rhombohedral NaInS2 in #166 | strained cells' levels (r2SCAN, without spin-orbit coupling) | deformation potential E_def of the valence band: 2.1 eV
hexagonal NaBeSb in #194 | strained cells' levels (r2SCAN, without spin-orbit coupling) | deformation potential E_def of the valence band: 3.2 eV
tetragonal Cu2BeSnTe4 in #82 | strained cells' levels (r2SCAN, without spin-orbit coupling) | deformation potential E_def of the valence band: 2.1 eV
AlAs | strained cells' levels (r2SCAN, without spin-orbit coupling) | deformation potential E_def of the valence band: 2.3 eV